DFT results

Formula & Space group & System & Method & Result \\
\hline
delta-WN & P-6m2 & -1.2% biaxial strain in the (0001) plane & PBE & density of states within about 0.2 eV of the Fermi energy 0.519 states/eV per atom; Fermi-surface average of vF 7.075 10⁵ m/s; strain-induced change in total energy 5.473 meV per atom; mean in-plane stress σ∥ (positive = tensile) -7.349 GPa \\
rutile germanium oxide & - & (001) biaxial strain, ε∥ = -3%, ε⊥ = 0 & PBE & mean distance to the closest neighbouring atom 1.876 angstrom; minimum distance from O to its nearest neighbors 1.876 angstrom; longest O–neighbour distance in the first coordination sphere 1.886 angstrom \\
trigonal Mo2N3V & #164 & external pressure of 1.5 GPa & SCAN & density of states within about 0.2 eV of the Fermi energy 0.646 states/eV per atom \\
trigonal ordered Cd0.5Hg0.5Se & #156 & in the CdHgS2 lattice & HSE06 & calculated energy gap 0.8 eV \\